| compound | symmetry | functional | spontaneous electric polarisation (P$_s$) [μC/cm²] |
|---|---|---|---|
| monoclinic SrFe$_2$O$_4$ | Cm | r2SCAN, at 0 K, by one route | 11.8 |